* IrSbZr in F-43m, -2.4% biaxial strain in the (001) plane: r2SCAN volume 20.6 Å^3/atom
* Mg5SSe4 in I4/mmm: r2SCAN volume 19.9 Å^3/atom
* InO8W2Y in P-3m1: HSE06 volume 20.0 Å^3/atom
* NaTlTe2 in P-6m2: PET-OMAD-S (machine-learned potential) volume 34.2 Å^3/atom